Task: estimate the PBEsol result for a neutral vacant Si site (Va(Si)) in willemite-II silicon nitride (N-rich case, periodic cell with 28 atoms).
Answer: defect formation enthalpy ΔHf 8.1 eV

Q: What does PET-OMat-S (machine-learned potential) give for neutral interstitial Cd (Cd(i)) in rubidium tetrachlorocadmate (Rb2CdCl4) (space group I4/mmm, #139) (relative to the pure elements, supercell of 35 atoms)?
A: The defect formation enthalpy ΔHf is 1.1 eV.

Task: estimate the MACE-MPA-0 (machine-learned potential) result for a neutral vacant Sb site (Va(Sb)) in Al2SbP (space group P-4m2, #115) (relative to the pure elements, supercell of 32 atoms).
Answer: defect formation enthalpy ΔHf 2.0 eV

Task: estimate the LDA result for a neutral H interstitial defect (H(i)) in TiSnSSe3 (space group P3m1, #156) (relative to the pure elements, supercell of 24 atoms) (remark: doubtful: it includes the strain energy of another functional's geometry).
Answer: defect formation enthalpy ΔHf -0.3 eV

Task: estimate the PET-OMat-S (machine-learned potential) result for a neutral vacant Si site (Va(Si)) in Mg2SnSiN4 (space group I-4, #82) (relative to the pure elements, supercell of 32 atoms).
Answer: defect formation enthalpy ΔHf 11.3 eV

Q: What does PBEsol give for a neutral Si antisite on the C site (Si(C)) (site 3 of 6) in TiSi5C6 (space group P3m1, #156) (relative to the pure elements, supercell of 48 atoms)?
A: The defect formation enthalpy ΔHf is 0.8 eV.

Q: What does MACE-MPA-0 (machine-learned potential) give for a neutral vacant Cu site (Va(Cu)) in InCu3O2 (space group R-3m, #166) (relative to the pure elements, supercell of 24 atoms)?
A: The defect formation enthalpy ΔHf is -0.2 eV.

Task: estimate the PET-OMat-S (machine-learned potential) result for a neutral vacant Ti site (Va(Ti)) in ZrTi2N3 (space group I4/mmm, #139) (relative to the pure elements, supercell of 30 atoms).
Answer: defect formation enthalpy ΔHf 2.8 eV